clean (001)-oriented monoclinic HfO₂ surface, surface Hf atom (bonded to 6 O; 0.8 Å below the adsorbate-free surface's top heavy atom) beside intact adsorbed CO, surface concentration Γ = 0.95 nm⁻² | r2SCAN on r2SCAN+rVV10 geometries (remark: the surface is metastable, as it has a lower form; a bond of the surface opens) | Bader charge on Hf in the ground state: 2.64 e | Hf Bader charge (core-hole state, incl. hole charge): 2.77 e